First-principles data

Within DFT-r2SCAN, hexagonal Ce3Ru4Al12 (No. 194) is found to have a slope of ln(magnetic moment) vs. ln(volume) of 3.53 and a bulk modulus of elasticity of 120 GPa.

Within DFT-r2SCAN, tetragonal Co3NiAl4 (No. 123) is found to have a slope of ln(magnetic moment) vs. ln(volume) of 2.83 and a bulk modulus of elasticity of 177 GPa.

ScHf2Co9 (R-3m) was studied in DFT-r2SCAN, where its slope of ln(magnetic moment) vs. ln(volume) equals 1.19 and its bulk modulus of elasticity equals 167 GPa.

Within DFT-r2SCAN, tetragonal V4Ru5Ge (No. 123) is found to have a slope of ln(magnetic moment) vs. ln(volume) of 3.73 and a bulk modulus of elasticity of 245 GPa.

Within r²SCAN+rVV10, Ba8IrO2 (C2/m) is found to have a slope of ln(magnetic moment) vs. ln(volume) of -0.91 and a bulk modulus of elasticity of 9.7 GPa.

cubic TiTaFe2 (No. 225) was studied in DFT-r2SCAN, where its slope of ln(magnetic moment) vs. ln(volume) equals 4.10 and its bulk modulus of elasticity equals 167 GPa.

tetragonal La15In4Al (No. 123) was studied in DFT-r2SCAN, where its slope of ln(magnetic moment) vs. ln(volume) equals 14.9 and its bulk modulus of elasticity equals 35.4 GPa.

Within DFT-r2SCAN, L10 VIr (P4/mmm) is found to have a slope of ln(magnetic moment) vs. ln(volume) of 5.53 and a bulk modulus of elasticity of 275 GPa.